According to PBEsol on HSE06 geometries, a nearest-neighbor Oᵢ–S_C pair in 4H-carborundum (#186) (4H polytype, charge +1, spin 1/2, on the quasi-cubic site of C, about C1 symmetry, nucleus: Si with 4 C at 1.80 to 1.89 Å, 1.8 Å from the atom with the most spin) (remark: this charge is never the stable one; the isotropic part lacks core polarization) has a ²⁹Si isotropic hf coupling (A_xx + A_yy + A_zz)/3 of 20.1 MHz and an anisotropic ²⁹Si hyperfine constant b (A∥ = a + 2b) of -1.69 MHz.